First-principles data

Q: What does MACE-MPA-0 (machine-learned potential) give for Ru3V2Y in P4/mmm?
A: The V/N is 15.8 Å3/atom.

Q: What does r²SCAN+SOC give for Zn2HgBa in R3m?
A: The average DOS within approximately ±0.2 eV of the Fermi level is 0.672 states/eV per atom and the average electron speed at the Fermi level is 4.323 10⁵ m/s.

Q: What does GGA-PBEsol give for Y2FeC in Immm (+1% biaxial strain in the (001) plane)?
A: The a-axis length is 3.534 Å, the b is 3.668 Å, the c-axis lattice parameter is 12.49 Å, the ρ is 5.038 g/cm^3, the mean nearest-neighbour distance is 2.121 Å and the smallest first-neighbour distance of iron is 1.834 Å.

Q: What does optB86b-vdW give for Hg4SSeTe2 in C2/m?
A: The average DOS within approximately ±0.2 eV of the Fermi level is 0.573 states/eV per atom.

Q: What does rev-vdW-DF2 give for AlSH in P1?
A: The V/N is 19.1 Å3/atom.

Q: What does HSE give for Ca2MoO5 in C2 (-2.25% biaxial strain in the (001) plane)?
A: The theoretical bandgap is 4.55 eV.

Q: What does PBEsol+DMFT give for Pd2Ge in P63/mmc?
A: The maximum long-time d-shell magnetic moment in the paramagnetic phase is 0.028 Bohr magnetons, the largest instantaneous d-shell magnetic moment is 0.753 Bohr magnetons and the quasiparticle mass enhancement factor m*/mb is 1.031.

Task: estimate the r²SCAN result for MnBaAs2O8 in C2/m.
Answer: maximum atom-resolved spin moment 2.797 Bohr magnetons

Task: estimate the GGA-PBEsol result for Pd3Ir2Fe2 in R3m (lattice fixed to that of Fe2Co2Pd3).
Answer: average DOS within approximately ±0.2 eV of the Fermi level 1.045 states/eV per atom, spin polarization near EF 6.43 % and maximum atom-resolved spin moment 2.457 Bohr magnetons

Q: What does HSEsol+SOC give for Ge8Bi2AsP3 in Pm (lattice fixed to that of Sn8Bi2AsP3)?
A: The theoretical bandgap is 0.00 eV.

Task: estimate the WC result for RuMg2H6 in Fm-3m.
Answer: theoretical Eg (direct) 3.006 eV

Q: What does DFT-LDA give for PtCo5Mn2 in P4mm (remark: doubtful: it includes the strain energy of another functional's geometry)?
A: The formation enthalpy is 0.16 eV atom⁻¹.

Q: What does PBEsol+DMFT give for Al2RuRh4Cr in P4/mmm?
A: The maximum long-time d-shell magnetic moment in the paramagnetic phase is 2.518 Bohr magnetons and the largest instantaneous d-shell magnetic moment is 2.991 Bohr magnetons.

Q: What does HSE06+D3 give for C16H4Cl4N4 in P-1?
A: The conduction-band effective mass is 5.89 m0.

Task: estimate the SG4 result for Rb2N2F in C2/m (shear strain of +2.4% between the [001] and [010] directions).
Answer: average DOS within approximately ±0.2 eV of the Fermi level 0.497 states/eV per atom

Task: estimate the rev-vdW-DF2 result for Sc2CdS4 in R-3m.
Answer: formation enthalpy -1.61 eV atom⁻¹

Task: estimate the r²SCAN result for Cs3RhF6 in Fm-3m.
Answer: formation enthalpy -2.62 eV atom⁻¹

Q: What does r²SCAN give for Ni3O2 in Cmcm?
A: The ρ is 6.608 g/cm^3, the mean nearest-neighbour distance is 1.946 Å, the a-axis length is 2.761 Å, the b is 9.959 Å, the c-axis lattice parameter is 7.607 Å and the first-shell ⟨d⟩ at the O site is 2.244 Å.

Task: estimate the GGA-PBEsol result for silver indium telluride (AgInTe2) in P3m1.
Answer: average DOS within approximately ±0.2 eV of the Fermi level 0.177 states/eV per atom and average electron speed at the Fermi level 2.867 10⁵ m/s

Task: estimate the TASK result for C3Se2 in Cmce.
Answer: conduction-band effective mass 1.14 m0

Task: estimate the mTASK result for SrPtCl6 in R-3m.
Answer: harmonic average of the effective mass of holes over crystal directions 3.195 m0

Q: What does MACE-MPA-0 (machine-learned potential) give for VTaZr2Ge2 in Immm?
A: The K0 is 142 GPa.

Task: estimate the DFT-LDA result for CaV2In4 in I4/mmm (remark: not the ground state).
Answer: average DOS within approximately ±0.2 eV of the Fermi level 0.901 states/eV per atom, spin polarization near EF -2.52 % and maximum atom-resolved spin moment 0.125 Bohr magnetons

Q: What does M11 give for C6H8Cl6Cu2N4 in P-1 (-1.6% biaxial strain in the (001) plane) (remark: not the ground state)?
A: The net magnetic moment μ is 0.08 μB/atom.